Crystal; Space group; System; Method; Remark; Result
Sr2Cu (110); I4/mmm, tetragonal; 8.0 Å film; mBEEF; doubtful: it includes the strain energy of another functional's geometry; γ_surf 0.43 J/m^2
IrCo (11-20); P-6m2, hexagonal; 5.3 Å film; LDA; doubtful: it includes the strain energy of another functional's geometry; γ_surf 3.27 J/m^2
ordered InAs0.2Sb0.8; Cm, monoclinic; neutral V_In (site 2 of 5), 30-atom cell, from the pure elements; LDA; doubtful: it includes the strain energy of another functional's geometry; formation enthalpy 2.71 eV
ordered Al0.625In0.125Ga0.25P0.25As0.75; Cm, monoclinic; -; PBEsol+D3; doubtful: it includes the strain energy of another functional's geometry; E_mix (ref. In3GaPAs3 and Al3GaPAs3, both P3m1) 0.594 meV atom⁻¹
TaNb2Ru5; Pbam, orthorhombic; -; PBEsol; -; cell volume per atom 15.0 A^3/atom
Ru4BeSn7; Imma, orthorhombic; far pair; WC; -; DOS within ~0.4 eV of E_F 0.647 states/eV per atom
Fe6Co4PdNi; P2/m, monoclinic; -; BEEF-vdW; -; "DOS within ~0.4 eV of E_F 0.930 states/eV per atom; degree of spin polarisation around E_F -69.74 %; maximum spin magnetic moment on a single atom 2.767 Bohr magnetons"
CsRbCdPb; Ama2, orthorhombic; -; PET-OMat-S (machine-learned potential); -; "transverse sound velocity v_t of the polycrystalline aggregate 0.969 km s⁻¹; Debye temperature derived from elastic moduli 88.61 K"
CaFeGaO4; Cmcm, orthorhombic; neutral Li_i, 28-atom cell, from the pure elements; r2SCAN; -; formation enthalpy -0.76 eV
HfPtPd2 (100); I4/mmm, tetragonal; 7.9 Å film; rev-vdW-DF2; -; work function Φ 4.64 eV
NbW4 (100); C2/m, monoclinic; 19.4 Å film; r²SCAN+SOC; -; DOS within ~0.2 eV of E_F 0.484 states/eV per atom
RuNbO4 (100); P-421m, tetragonal; 9.6 Å film; HSE06; -; VBM depth below vacuum 6.77 eV
UWB4; Cmmm, orthorhombic; neutral V_U, 24-atom cell, from the pure elements; HSE06; doubtful: it includes the strain energy of another functional's geometry; formation enthalpy 5.19 eV
AlCl3; R-3; sheet, 4 layers; r²SCAN+rVV10; doubtful; harmonic average of the effective mass of holes over crystal directions 2.038 m0
SrSeO3 (100); P21/m, monoclinic; 8.4 Å film; HSE06; -; VBM depth below vacuum 6.11 eV
Li7AuN2; Cmmm, orthorhombic; neutral V_Au, 40-atom cell; r2SCAN; -; "average outward breathing displacement of the defect's nearest neighbours 0.075 Å; maximum atomic displacement in the host lattice 0.087 Å"